With rev-vdW-DF2//r²SCAN+rVV10, we obtain for the reaction O-H* + Mo(NMe2)4 → O-Mo(NMe2)3* + HNMe2 (Mo(NMe2)4 = tetrakis(dimethylamido)molybdenum) on model ruthenium native oxide, disordered RuO2 on Ru(0001), OH density 3.8 per nm² (1.57 nm² cell) (remark: r2SCAN+rVV10 missed its lab check on barriers; a lower path may exist; its electronic state is in doubt; one patch of a glass that a learned potential made) a transition-state energy referenced to the reactants at infinite separation of -3.28 eV. With rev-vdW-DF2//r²SCAN+rVV10, we obtain for the reaction [C4H3S]* + Ru(tmm)(CO)3 → [C4H3S]Ru(tmm)(CO)2* + CO (Ru(tmm)(CO)3 = tricarbonyl(trimethylenemethane)ruthenium) at a full inhibitor layer of thiophene (bound by thiophene → C4H3S* + ½ H2; 4.7 per nm²) on bare Cu(111) (1.48 nm² cell) (remark: not checked against measurements; a higher saddle may lie on the way; from a constrained structure, not a true saddle; other bonds change too; the constraint may raise the top) a transition-state energy referenced to the reactants at infinite separation of 1.88 eV and an activation barrier from the adsorbed state of 2.33 eV. With optB88-vdW//r²SCAN+rVV10, we obtain for the reaction O-H* + MoO2(acac)2 → O-MoO2(acac)* + Hacac (MoO2(acac)2 = bis(acetylacetonato)dioxomolybdenum) at a full inhibitor layer of acetic acid (bound by AcOH + OH* → C2H3O2* + H2O; 5.4 per nm²) on a-Al2O3 (7.2 OH/nm²) (1.11 nm² cell) (remark: not checked against measurements; one patch of a glass that a learned potential made; the inhibitors move aside, over an unknown barrier; the reference layer relaxed to a lower form; the slab has a lower form) a transition-state energy referenced to the reactants at infinite separation of 1.43 eV, an energy change of reaction from isolated reactants to adsorbed products of 0.66 eV and an overall reaction energy, separated reactants to separated products of 0.40 eV. Calculations on the reaction [C2H5O]* + Hf(MeCp)2Me(OMe) → Me* + [C2H5O]Hf(MeCp)2(OMe) (Hf(MeCp)2Me(OMe) = methoxo(methyl)bis(methylcyclopentadienyl)hafnium) at a full inhibitor layer of ethanol (bound by EtOH + OH* → C2H5O* + H2O; 5.9 per nm²) on a-HfO2 (6.7 OH/nm²) (1.19 nm² cell) with HSE06-D3(BJ)//r²SCAN+rVV10 (remark: not checked against measurements; a higher saddle may lie on the way; one patch of a glass that a learned potential made) yield a transition-state energy referenced to the reactants at infinite separation of 2.76 eV and an activation barrier from the adsorbed state of 3.67 eV. Calculations on the reaction [C6H6N]* + Ru(tmm)(CO)3 → [C6H6N]Ru(tmm)(CO)2* + CO (Ru(tmm)(CO)3 = tricarbonyl(trimethylenemethane)ruthenium) at a full inhibitor layer of aniline (bound by aniline → C6H6N* + ½ H2; 3.0 per nm²) on clean rhodium (111) surface (0.99 nm² cell) with r²SCAN+rVV10 (remark: not checked against measurements; an unconfirmed saddle; r2SCAN+rVV10's magnetism here may be an artefact) yield a transition-state energy referenced to the reactants at infinite separation of 1.33 eV and an activation barrier from the adsorbed state of 2.13 eV. Calculations on the reaction MoO2Cl2 → MoO2Cl* + Cl* at a full inhibitor layer of butanethiol (bound by BuSH + OH* → C4H9S* + H2O; 5.8 per nm²) on hydroxylated hexagonal La2O3(0001) slab with a surface OH concentration of 10.0 nm⁻² (1.20 nm² cell) with rev-vdW-DF2//r²SCAN+rVV10 (remark: not checked against measurements; from a constrained structure, not a true saddle; the slab has a lower form; the surface has many forms, and lower ones may exist) yield a transition-state energy referenced to the reactants at infinite separation of 1.47 eV, an activation barrier from the adsorbed state of 1.72 eV and a change in transition-state energy due to the inhibitor (inhibited − uninhibited, most favorable site on each) of 4.14 eV. With rev-vdW-DF2//r²SCAN+rVV10, we obtain for the reaction Hf(NMe2)4 → Hf(NMe2)3* + NMe2* (Hf(NMe2)4 = tetrakis(dimethylamido)hafnium) at a full inhibitor layer of (tert-butyl)(dimethylamino)dimethylsilane (bound by SiMe2(tBu)(NMe2) → SiC8H20N* + ½ H2; 2.0 per nm²) on clean tungsten (110) surface (1.48 nm² cell) (remark: not checked against measurements; a higher saddle may lie on the way; the inhibitors move aside, over an unknown barrier) a transition-state energy referenced to the reactants at infinite separation of 2.78 eV, an activation barrier from the adsorbed state of 3.41 eV and a change in transition-state energy due to the inhibitor (inhibited − uninhibited, most favorable site on each) of 5.79 eV. Calculations on the reaction Ru(tmm)(CO)3 → Ru(tmm)(CO)2* + CO (Ru(tmm)(CO)3 = tricarbonyl(trimethylenemethane)ruthenium) at a full inhibitor layer of aniline (bound by aniline + OH* → C6H6N* + H2O; 2.7 per nm²) on amorphous MoO3 with 4.1 OH per nm² (a model of molybdenum's native oxide) (1.46 nm² cell) with HSE06-D3(BJ)//r²SCAN+rVV10 (remark: not checked against measurements; from a constrained structure, not a true saddle; one patch of a glass that a learned potential made) yield a transition-state energy referenced to the reactants at infinite separation of 0.99 eV, an activation barrier from the adsorbed state of 1.86 eV and a change in transition-state energy due to the inhibitor (inhibited − uninhibited, most favorable site on each) of -0.04 eV. With optB88-vdW//r²SCAN+rVV10, we obtain for the reaction Ru(acac)3 → C15H20O6Ru* + H* (by C-H scission; Ru(acac)3 = tris(acetylacetonato)ruthenium) at a full inhibitor layer of butanethiol (bound by BuSH → C4H9S* + ½ H2; 5.7 per nm²), less one molecule per cell, on clean ruthenium (0001) surface (1.57 nm² cell) (remark: not checked against measurements) a transition-state energy referenced to the reactants at infinite separation of 0.52 eV, an activation barrier from the adsorbed state of 1.86 eV and a change in transition-state energy due to the inhibitor (inhibited − uninhibited, most favorable site on each) of 3.24 eV. With rev-vdW-DF2//r²SCAN+rVV10, we obtain for the reaction Hf(NMe2)4 → Hf(NMe2)3* + NMe2* (Hf(NMe2)4 = tetrakis(dimethylamido)hafnium) at a full inhibitor layer of butanal (bound by butanal → C4H7O* + ½ H2; 6.1 per nm²), less one molecule per cell, on clean cobalt (0001) surface (1.47 nm² cell) (remark: not checked against measurements; a structure isn't fully relaxed; from a constrained structure, not a true saddle; the reference layer relaxed to a lower form) a transition-state energy referenced to the reactants at infinite separation of 3.39 eV and an activation barrier from the adsorbed state of 3.95 eV. Calculations on the reaction O-[C6H15Si]* + HfCl4 → O-HfCl3* + [C6H15Si]Cl at a full inhibitor layer of (tert-butyl)(dimethylamino)dimethylsilane (bound by SiMe2(tBu)(NMe2) + H* → SiC6H15* + C2H7N; 2.1 per nm²), less one molecule per cell, on a-SiO2 (4.1 OH/nm²) (1.45 nm² cell) with ωB97M-V//r²SCAN+rVV10 (remark: not checked against measurements; one patch of a glass that a learned potential made; the slab has a lower form) yield a transition-state energy referenced to the reactants at infinite separation of 0.90 eV, an activation barrier from the adsorbed state of 2.22 eV, an energy change of reaction from isolated reactants to adsorbed products of -0.42 eV and an overall reaction energy, separated reactants to separated products of 0.24 eV. Calculations on the reaction MoOCl4 → MoOCl3* + Cl* on germanium (100) surface, 2×1 dimer reconstruction, with one hydrogen atom on each dimer atom (1.28 nm² cell) with rev-vdW-DF2//r²SCAN+rVV10 (remark: r2SCAN+rVV10 missed its lab check on barriers; the saddle may be that of another motion) yield a transition-state energy referenced to the reactants at infinite separation of -0.04 eV. With r²SCAN+rVV10, we obtain for the reaction MoCl5 → MoCl4* + Cl* at a full inhibitor layer of imidazole (bound by imidazole → C3H3N2* + ½ H2; 3.9 per nm²) on pristine TiN(100) (1.78 nm² cell) (remark: not checked against measurements; from a constrained structure, not a true saddle) a transition-state energy referenced to the reactants at infinite separation of -2.00 eV and a change in transition-state energy due to the inhibitor (inhibited − uninhibited, most favorable site on each) of 3.63 eV. With rev-vdW-DF2//r²SCAN+rVV10, we obtain for the reaction O-[C6H11]* + Ru(EtCp)2 → O-Ru(EtCp)* + [C6H11]EtCp (Ru(EtCp)2 = bis(ethylcyclopentadienyl)ruthenium) at a full inhibitor layer of 3-hexyne (bound by hexyne + H* → C6H11*; 2.8 per nm²) on wurtzite CoO(0001) with 5.7 bridging OH per nm² (a model of native cobalt oxide) (1.40 nm² cell) (remark: not checked against measurements; from a constrained structure, not a true saddle; this method nearly closes the oxide's gap) a transition-state energy referenced to the reactants at infinite separation of 5.81 eV and an activation barrier from the adsorbed state of 6.38 eV. With RPBE//r²SCAN+rVV10, we obtain for the reaction Ru(dmbd)(CO)3 → Ru(dmbd)(CO)2* + CO* (Ru(dmbd)(CO)3 = tricarbonyl(2,3-dimethylbutadiene)ruthenium) on bare TaN(100) (cubic, distorted) (1.54 nm² cell) (remark: r2SCAN+rVV10 missed its lab check on barriers; a lower path may exist; a structure isn't fully relaxed; an unconfirmed saddle; its electronic state is in doubt; the ideal slab's distortion is peculiar to this cell) a transition-state energy referenced to the reactants at infinite separation of 0.07 eV. With r²SCAN+rVV10, we obtain for the reaction Hf(MeCp)2Me2 → Hf(MeCp)Me2* + MeCp* (Hf(MeCp)2Me2 = dimethylbis(methylcyclopentadienyl)hafnium) on clean molybdenum (110) surface (1.12 nm² cell) (remark: this method missed its lab check on barriers; a higher saddle may lie on the way; crowded by its periodic images; the saddle covers only part of the step; the saddle may be that of another motion) a transition-state energy referenced to the reactants at infinite separation of -2.36 eV and a max ΔE‡ from a minimum on the path of 0.16 eV. With HSE06-D3(BJ)//r²SCAN+rVV10, we obtain for the reaction N-H* + Ru(tmm)(CO)3 → N-Ru(CO)3(tmm·H)* (Ru(tmm)(CO)3 = tricarbonyl(trimethylenemethane)ruthenium) at a full inhibitor layer of 1,2-ethanedithiol (bound by ethanedithiol + NH2* → C2H5S2* + NH3; 3.4 per nm²) on a-Si3N4 surface bearing 4.3 NH2 groups and 4.3 NH groups per nm² (1.16 nm² cell) (remark: not checked against measurements; from a constrained structure, not a true saddle; its edge-sharing tetrahedra may be unusually reactive; one patch of a glass that a learned potential made; the reference layer relaxed to a lower form; the slab has a lower form; the true top may be higher) a transition-state energy referenced to the reactants at infinite separation of 1.94 eV and a change in transition-state energy due to the inhibitor (inhibited − uninhibited, most favorable site on each) of 1.59 eV. With optB88-vdW//r²SCAN+rVV10, we obtain for the reaction Ru(EtCp)2 → C14H17Ru* + H* (by C-H scission; Ru(EtCp)2 = bis(ethylcyclopentadienyl)ruthenium) at a full inhibitor layer of aniline (bound by aniline → C6H6N* + ½ H2; 4.3 per nm²) on pristine NiAl(110) (0.92 nm² cell) (remark: not checked against measurements; from a constrained structure, not a true saddle) a transition-state energy referenced to the reactants at infinite separation of 3.02 eV, an activation barrier from the adsorbed state of 4.04 eV and a change in transition-state energy due to the inhibitor (inhibited − uninhibited, most favorable site on each) of 3.07 eV. Calculations on the reaction Ru(dmpd)* + H2 → RuH* + Hdmpd on Cu2O(100) with 5.6 bridging OH per nm² (a model of copper's native oxide), carrying the product of O-H* + Ru(dmpd)2 → O-Ru(dmpd)* + Hdmpd (1.43 nm² cell) with rev-vdW-DF2//r²SCAN+rVV10 (remark: not checked against measurements; a spin crossing wasn't calculated; the precursor's own reaction is doubtful; the reference surface relaxed to a lower form) yield a transition-state energy referenced to the reactants at infinite separation of 0.06 eV. With r²SCAN+rVV10, we obtain for the reaction Ru(tmm)(CO)3 → C7H5O3Ru* + H* (by C-H scission; Ru(tmm)(CO)3 = tricarbonyl(trimethylenemethane)ruthenium) on bare W-terminated WC(0001) (0.88 nm² cell) (remark: this method missed its lab check on barriers) a transition-state energy referenced to the reactants at infinite separation of -5.68 eV. Calculations on the reaction [C4H9S]* + Ru(EtCp)2 → EtCp* + [C4H9S]Ru(EtCp) (Ru(EtCp)2 = bis(ethylcyclopentadienyl)ruthenium) at a full inhibitor layer of butanethiol (bound by BuSH + NH2* → C4H9S* + NH3; 3.4 per nm²), less one molecule per cell, on Si(100)-(2×1), with one NH2 and one H on each dimer, and every NH2 on the same side of the row (1.18 nm² cell) with r²SCAN+rVV10 (remark: not checked against measurements; a higher saddle may lie on the way; from a constrained structure, not a true saddle) yield a transition-state energy referenced to the reactants at infinite separation of 2.70 eV. Calculations on the reaction O-H* + RuCp2 → O-Ru(C5H5)* + CpH (RuCp2 = bis(cyclopentadienyl)ruthenium) on hydroxylated rutile SnO2(110) surface, terminal OH density 4.7 nm⁻² and bridging OH density 4.7 nm⁻² (1.29 nm² cell) with r²SCAN+rVV10 (remark: this method missed its lab check on barriers; other bonds change too; sensitive to the slab's thickness) yield a transition-state energy referenced to the reactants at infinite separation of 1.01 eV. Calculations on the reaction MoO2Cl2 → MoOCl2* + O* at a full inhibitor layer of aniline (bound by aniline → C6H6N* + H*; 2.7 per nm²) on pristine NiSi(010) in the Pnma setting, where b is the smallest lattice parameter (1.13 nm² cell) with optB88-vdW//r²SCAN+rVV10 (remark: not checked against measurements; the slab has a lower form) yield a transition-state energy referenced to the reactants at infinite separation of -1.64 eV, an activation barrier from the adsorbed state of 1.07 eV, a change in transition-state energy due to the inhibitor (inhibited − uninhibited, most favorable site on each) of -0.11 eV and an energy change of reaction from isolated reactants to adsorbed products of -2.01 eV.